| Crystal | Case | Functional | Remark | Result |
|---|---|---|---|---|
| [Pd(C3H3O4)(H2O)3]+ in water | square planar, singlet, ligand bound by 1 carboxyl O, protonated at carboxyl O; ligand, in any protonation state: malonate | B3LYP-D4/C-PCM with no outer waters | - | oxygen–hydrogen bond length for the most positive hydrogen 0.975 Å; ZPE 376.0 kJ mol⁻¹; number of atoms coordinated to Pd 4 |
| the aqueous cleavage of the Si-O bond of Si(OSiH3)3-OH (a cluster model of SiO2) by water (helped by NH4⁺) | 3 further explicit waters, etchant at 1 mol/L, associative path | B3LYP-D4/C-PCM | this method missed its lab check | ΔG at 25 °C from the lower to the upper of the two points defining the ωB97M-V barrier 99.9 kJ mol⁻¹ |
| Ir(CH2CHCH2)3 on the (211) surface of iridium precovered with 2.2 CH2CHCH2 species per nm² | 1.82 nm² cell | rev-vdW-DF2 | - | minimum Ir-Ir bond length between adsorbate and surface 2.72 Å; smallest bond length between C of the adsorbate and Ir of the surface 2.08 Å; smallest bond length between H of the adsorbate and Ir of the surface 1.90 Å; longest C-C bond length in the adsorbate 1.50 Å; r_max(Ir–C), adsorbate-internal bonds 2.23 Å; C-H bond length of the adsorbed species 1.17 Å |
| an extra Rh atom in organosilicate glass (SiCOH) with CH2 as a quarter of its bridges | charge +2, Fermi level at mid-gap, mean over cells' lowest sites | DFT (r2SCAN) | not checked against measurements; the glass is a bond-switching model | incorporation energy with respect to bulk Rh 7.00 eV; incorporation energy relative to an isolated Rh atom 1.59 eV |